{"compound": "Sn₈AuLa₄", "space_group": "Pmm2", "method": "r²SCAN", "density of states at the Fermi energy [per eV per atom]": 0.34}
{"compound": "FeHf₂B₂", "space_group": "P4/mbm", "method": "r²SCAN", "density of states at the Fermi energy [per eV per atom]": 0.32}
{"compound": "Ir₅Ru₂Fe₂", "space_group": "C2/m", "method": "r²SCAN", "density of states at the Fermi energy [per eV per atom]": 0.75}
{"compound": "Nb2Ru3Ga", "space_group": "P4/mmm", "method": "r²SCAN", "density of states at the Fermi energy [per eV per atom]": 0.74}
{"compound": "NiZrSi", "space_group": "Pnma", "method": "r²SCAN", "density of states at the Fermi energy [per eV per atom]": 0.16}
{"compound": "Cr₂P₃O₁₂", "space_group": "R3̄c", "method": "r²SCAN+U", "density of states at the Fermi energy [per eV per atom]": 0.34}
{"compound": "Au₃Ag₄", "space_group": "C2/m", "method": "r²SCAN", "density of states at the Fermi energy [per eV per atom]": 0.24}
{"compound": "Au4Zn2AlSn", "space_group": "R-3m", "method": "r²SCAN", "density of states at the Fermi energy [per eV per atom]": 0.31}
{"compound": "Zn₂AuPt", "space_group": "Pmmm", "method": "r²SCAN", "density of states at the Fermi energy [per eV per atom]": 0.26}
{"compound": "SnCu₂Zr₂", "space_group": "Cmmm", "method": "r²SCAN", "density of states at the Fermi energy [per eV per atom]": 0.74}
{"compound": "Ti2GeH", "space_group": "I4/mcm", "method": "r²SCAN", "density of states at the Fermi energy [per eV per atom]": 0.45}
{"compound": "GaPtV₆", "space_group": "Pm3̄", "method": "r²SCAN", "density of states at the Fermi energy [per eV per atom]": 0.91}
{"compound": "Zr₂MgScN", "space_group": "P4/mmm", "method": "r²SCAN", "density of states at the Fermi energy [per eV per atom]": 0.44}
{"compound": "RuScSb", "space_group": "P6̄2m", "method": "r²SCAN", "density of states at the Fermi energy [per eV per atom]": 0.36}
{"compound": "PtRh₃Nb₂", "space_group": "Cmmm", "method": "r²SCAN", "density of states at the Fermi energy [per eV per atom]": 0.77}
{"compound": "Rh₃YP", "space_group": "I4mm", "method": "r²SCAN", "density of states at the Fermi energy [per eV per atom]": 0.42}
{"compound": "Au₄CuY₅", "space_group": "P4/mmm", "method": "r²SCAN", "density of states at the Fermi energy [per eV per atom]": 0.51}
{"compound": "Y3NiRu", "space_group": "Pmmn", "method": "r²SCAN", "density of states at the Fermi energy [per eV per atom]": 0.78}
{"compound": "Pt₂ScB", "space_group": "P6₂22", "method": "r²SCAN", "density of states at the Fermi energy [per eV per atom]": 0.16}
{"compound": "TiMnTe₄", "space_group": "P2/m", "method": "r²SCAN+rVV10", "density of states at the Fermi energy [per eV per atom]": 0.41}
{"compound": "Zn₅RhSr₂", "space_group": "I4mm", "method": "r²SCAN", "density of states at the Fermi energy [per eV per atom]": 0.57}
{"compound": "ScVGe", "space_group": "P4/nmm", "method": "r²SCAN", "density of states at the Fermi energy [per eV per atom]": 0.48}
{"compound": "ZnCoSr₂N", "space_group": "P4/mmm", "method": "r²SCAN", "density of states at the Fermi energy [per eV per atom]": 0.42}
{"compound": "Mg2Pd3Ag", "space_group": "P-3m1", "method": "r²SCAN", "density of states at the Fermi energy [per eV per atom]": 0.29}
{"compound": "InAuAgCa", "space_group": "F4̄3m", "method": "r²SCAN", "density of states at the Fermi energy [per eV per atom]": 0.38}
{"compound": "Ba2Pd2Sn", "space_group": "C2/c", "method": "r²SCAN", "density of states at the Fermi energy [per eV per atom]": 0.65}
{"compound": "ZnRu₂La₆", "space_group": "C2/m", "method": "r²SCAN", "density of states at the Fermi energy [per eV per atom]": 0.89}
{"compound": "FeY₂B₆", "space_group": "Pbam", "method": "r²SCAN", "density of states at the Fermi energy [per eV per atom]": 0.11}
{"compound": "SnAlV₄", "space_group": "P4/mmm", "method": "r²SCAN", "density of states at the Fermi energy [per eV per atom]": 0.93}
{"compound": "V₂MnNa₃Se₆", "space_group": "C2/m", "method": "r²SCAN", "density of states at the Fermi energy [per eV per atom]": 0.27}
{"compound": "Zr₂Sc₃YN₆", "space_group": "C2/m", "method": "r²SCAN", "density of states at the Fermi energy [per eV per atom]": 0.20}
{"compound": "Zn₆Au₄Y", "space_group": "P6̄m2", "method": "r²SCAN", "density of states at the Fermi energy [per eV per atom]": 0.37}